## clean C54-TiSi₂(001), surface Si atom (bonded to Ti, and to 2 O of the adsorbate; 0.7 Å above the adsorbate-free surface's top heavy atom) beside reacted RuO4 (split into O3Ru (on Si and Ti) and O (on Si and Ti)), adsorbed at an areal density of 0.64/nm²
r2SCAN+rVV10 results
remark: the thin slab distorts; the surface is metastable, as it has a lower form; other products may be lower
bond length d(Si-Ti): 2.49 Å
shortest Si(surface)–O(adsorbate) bond length: 1.68 Å
longest Si–O bond length to the adsorbate: 1.71 Å

## the reaction Rh(acac)(cod)(g) + 3/4 CH3CH2OH(g) → Rh(s) + 7/4 CH2CO(g) + 5 C2H4(g) + CO(g), acac: acetylacetonate, cod: 1,5-cyclooctadiene
rev-vdW-DF2 results
remark: this method missed its lab check, putting depositions too far uphill
ZPE-uncorrected reaction energy (electronic energies only): 6.49 eV
Gibbs free energy of reaction at 200 °C and 1 bar partial pressure of each gas: 0.85 eV
Gibbs free energy of reaction at 300 °C and 1 bar partial pressure of each gas: -0.19 eV
Gibbs free energy of reaction at 400 °C and 1 bar partial pressure of each gas: -1.22 eV

## amorphous InGaZnO_x (In/Ga/Zn molar ratio 1/2/1), O atom (bonded to 1 In, 1 Ga and 1 Zn; to 1 In, 1 Ga and 2 Zn without the defect; 3.61 Å from the defect) at an O vacancy holding one H (charge -1; as H on metal; the missing O was bonded to 1 In, 1 Ga and 1 Zn; nearest metals In at 2.0 Å, Zn at 2.1 Å, Ga at 2.6 Å, Ga at 3.2 Å and Zn at 3.5 Å)
HSE06 on r2SCAN geometries results
remark: such values missed their lab check; a learned potential made the glass; metals trap two of the electrons, and in HSE06 such forms are almost never as stable as charge +1; includes a lasting rearrangement of the glass
¹⁷O quadrupolar coupling constant C_Q: 2.62 MHz

## wurtzite ZnO (P63mc), Cu on Zn's site next to a vacancy of Zn, charge -2, spin 1/2, about Cs symmetry, nucleus: Zn with 4 O at 1.94 to 1.97 Å, 3.29 Å from the atom with the most spin
DD-PBE0 on HSE06 geometries results
quadrupole coupling constant of ⁶⁷Zn: -1.51 MHz
site spin magnetisation (Voronoi-cell integration): 0.000 electrons

## otherwise H-covered Si(001)-2×1, band of the Si-H stretch of SiH bonded to Ge and two Si (one mode per cell) at the reacting site after the step Si2H6(g) → Si2H5* + H* (at the two atoms of one dimer (bare Si and bare Ge)), 2.4 nm² cell
rev-vdW-DF2 results
remark: the product may have lower forms
mean bond length ⟨r⟩ of the stretching bonds: 1.506 Å

## an isolated pair of neutral Ne and Mn atoms, lowest electronic state found, relative to the separate atoms
scalar-relativistic LDA results
remark: not checked against measurements
interatomic potential energy U(r) at r = 2.6 Å: 0.060 eV
interatomic potential energy U(r) at r = 2.8 Å: 0.014 eV
interatomic potential energy U(r) at r = 3 Å: -0.012 eV
interatomic potential energy U(r) at r = 3.25 Å: -0.025 eV

## the reaction HCO* → CH* + O* on Co/Si-terminated CoSi2(110)
harmonic transition-state theory on optB88-vdW//rev-vdW-DF2 results
remark: the same calculation in rev-vdW-DF2 missed its lab check on barriers
base-10 logarithm of the forward reaction rate constant in s⁻¹ at 200 °C: 8.4
base-10 logarithm of the forward reaction rate constant in s⁻¹ at 300 °C: 9.2
base-10 logarithm of the forward reaction rate constant in s⁻¹ at 400 °C: 9.7
lg(k_rev/s⁻¹) at 300 °C, site-normalised, unit coverages: -3.9

## the gas-phase dissociation SnCl4(OMe2) → SnCl4 + Me2O
PBE0-D3(BJ)//ωB97X-D3(BJ) results
remark: not checked against measurements
ΔE_diss(0 K): 0.34 eV

## hexagonal La₂O₃ (P3̄m1, no. 164), pair made of the O vacancy and the O vacancy, charge -2, spin 1, on the O site with 6 La at a mean 2.73 Å and the O site with 4 La at a mean 2.39 Å, about Cs symmetry, nucleus: La with 6 O at 2.34 to 2.73 Å, 6.73 Å from the atom with the most spin, mean of 2 alike
HSE06 results
site spin magnetisation (Voronoi-cell integration): 0.010 electrons
PAW-sphere p spin population of the atom: 0.001 electrons
d-projected spin magnetization within the atom's PAW sphere: 0.002 electrons

## O vacancy with added NH near the a-HfO₂/a-In₂O₃ interface, distance from interface 1 into the amorphous HfO₂: 1.0 Å
HSE06 results
remark: one site in one model; not checked against measurements
NH binding energy (positive = bound) vs. the free radical, charge state 0 before and after: 5.26 eV

## clean copper (111) surface, reaction [C2H4S]H* + RuO4 → [C2H4S]ORuO2(OH)* at a full inhibitor layer of ethanethiol (bound by EtSH → C2H5S* + ½ H2; 6.1 per nm²), 1.48 nm² supercell, gas pressure 10 Pa
transition-state theory on optB88-vdW//r2SCAN+rVV10 results
remark: not checked against measurements; a product has no bond to the surface, and might desorb; each molecule is taken to wait as the bound ion; other bonds change too; the adsorbed precursor is ionized, so this holds only at about one per cell; with estimated vibrations
log10 of the site-normalised net rate (s⁻¹) at 150 °C, parallel reactions not considered: -2.2
log10 of the site-normalised net rate (s⁻¹) at 250 °C, parallel reactions not considered: -1.7
log10 of the site-normalised net rate (s⁻¹) at 350 °C, parallel reactions not considered: -1.6

## isolated neutral Li–Ba diatomic system, lowest state found, impact parameter b = 0, vs. Ecm
scalar-relativistic LDA results
remark: not checked against measurements
minimum approach distance at an energy of 1 eV: 2.244 Å
minimum approach distance at an energy of 3 eV: 1.802 Å
minimum approach distance at an energy of 10 eV: 1.439 Å
minimum approach distance at an energy of 30 eV: 1.123 Å
minimum approach distance at an energy of 100 eV: 0.792 Å
minimum approach distance at an energy of 300 eV: 0.556 Å

## gas-phase protolysis Pt(CH3)3Cp + HCOOH → Pt(HCOO)(CH3)2Cp + CH4
r2SCAN-D4//ωB97X-D3(BJ) results
remark: the same calculation in ωB97M-V missed its lab check on activation energies
enthalpy of the singlet transition state relative to the separated reactants at 298 K: 90.1 kJ mol⁻¹

## the (321) twin boundary in rutile TiO2
HSE06 results
remark: not checked against measurements; may depend on the cell's size; a lower structure may exist; the cut leaves faces that lie above the crystal's plain ones; the boundary is a wide layer
ideal work of separation: 1.45 J/m²

## amorphous Al₂O₃ surface bearing 7.2 OH groups per nm², reaction C2H5* + H2 → C2H6 + H* at a full inhibitor layer of iodoethane (bound by EtI + H* → C2H5* + HI; 4.5 per nm²), 1.11 nm² supercell
rev-vdW-DF2//r2SCAN+rVV10 results
remark: r2SCAN+rVV10 missed its lab check on layers' densities and losses; one patch of a glass that a learned potential made; the slab has a lower form
energy barrier with respect to the adsorbed state: 3.43 eV
TS energy relative to separated reactants: 3.31 eV
reaction energy including product desorption, relative to the separated reactants: -1.07 eV

## RhNiP (P6̄2m, no. 189), r²SCAN geometry
r2SCAN results
Fermi velocity averaged over the Fermi surface: 3.39 ×10⁵ m/s

## the bcc Mo(110) / 7.5 C atoms per nm² / CsCl-type NiAl(110) junction, listed from the bottom up, matched at 9:6 surface cells, strained by up to 2.5%, each crystal's close-packed rows turned from the last one's by 16°
r2SCAN + Landauer transport results
remark: this method missed its lab check on sharp joins of pure metals; an idealized interface
area-normalized resistance: 1.40 fΩ m²
average electron reflection coefficient, incident from the bottom Mo: 61.4 %
mean electron reflection probability for incidence from the upper NiAl: 59.3 %
area-normalised Landauer conductance, G/A: 0.4297 ×10¹⁵ S/m²

## Al₂SiO₅ glass, reaction Si-O + NH3 → Si-NH2 + H-O of one molecule with one Si-O bond, local geometry of one site picked for a low-energy final state: 1.6 Å bond from the attacked Si (4 O ligands) to the leaving O (bound to 1 Si and 1 Al, 156° apart)
PBE0-D3(BJ) on r2SCAN+rVV10 geometries results
remark: barely checked against measurements; a learned potential made the glass; other bonds change too; probably about 0.2 eV too low, to judge by coupled cluster on molecules; the search is unsure in glasses with a metal; the highest of 3 saddles; a higher saddle may lie on the way
energy of the transition state with respect to the separated reactants (free molecule and glass): 0.96 eV

## GaN (P63mc) with Si on 1.39% of the N sites (6.1×10²⁰ cm⁻³), periodic array of neutral dopants, at the undoped r2SCAN lattice, no spin-orbit coupling
LAK on r2SCAN geometries results
remark: not checked against measurements
total moment μ_tot per dopant: 1 μ_B
atom-resolved magnetic moment M(Si): 0.19 μ_B
mag. moment on the atoms bonded to Si: 0.16 μ_B

## wurtzite GaN co-doped with Mg (8.33% of cation sites) and Hf (8.33% of cation sites), (0001) film, -2% epitaxial strain, one Ga₄₀Mg₄Hf₄N₄₈ SQS supercell
LDA results
remark: not checked against measurements
k_t²: 2.3 %

## alpha-quartz SiO₂, pair made of a C-for-Si substitution and Cu in an interstitial position, charge-state-specific ground-state geometry
r2SCAN results
remark: the supercell may bias an open shell's anisotropy; not checked against measurements
linear strain dependence of the formation energy under in-plane biaxial tension on (001), defect charge +2, Fermi level pinned at the valence band edge: 26 meV/%
minimum ∂E_form/∂ε over orientations, uniaxial tension along [100] with lateral relaxation, charge state +2, Fermi level at Ev: -15 meV/%
strain coefficient of the formation energy (tension positive) for uniaxial loading along [100] with free lateral relaxation, most positive over orientations, charge +2, Fermi level at EV: 39 meV/%

## EtSH adsorbed on Si0.5Ge0.5(100)-(2×1), with one H on each dimer atom, coverage 0.82 per nm², intact
r2SCAN+rVV10 results
remark: one random arrangement of the alloy
shortest nonbonded S···H distance between adsorbate S and surface H: 2.87 Å

## an isolated pair of neutral I and Cs atoms, lowest electronic state found, relative to the separate atoms
scalar-relativistic Hartree-Fock results
remark: not checked against measurements
interatomic potential energy U(r) at r = 2.4 Å: 2.325 eV
interatomic potential energy U(r) at r = 2.6 Å: -0.211 eV
interatomic potential energy U(r) at r = 2.8 Å: -1.624 eV

## the aqueous cleavage of the Ge-H bond of GeH3-H by OH⁻, 3 further explicit waters, etchant at 1 mol/L, associative path
LC-ωPBE-D3(BJ)/SMD//B3LYP-D4 results
remark: this method missed its lab check; no saddle was found, so a constrained structure stands in for it
Gibbs free energy change ΔG on going from the separated reactants to the second TS (Ge–H scission) at 25 °C: 124.5 kJ mol⁻¹